With DFT-r2SCAN, we obtain for ZnFeZr2 in No. 123 an Im ε_inter at ħω = 3 eV of 17 and an Im ε_inter at ħω = 5 eV of 7.0.
Calculations on NaBaAgH4 in P3m1 with DFT-r2SCAN yield an enthalpy of formation of -0.32 eV/atom.
With DFT-r2SCAN, we obtain for ZnTi3C2 in No. 194 an average QTAIM atomic volume of Ti of 9.3 Å^3, an average QTAIM atomic volume of Zn of 21.8 Å^3 and an average QTAIM atomic volume of C of 12.8 Å^3.
With GW (G0W0 from r²SCAN), we obtain for Li2TeO3 in C2/c a calculated Eg of 6.01 eV.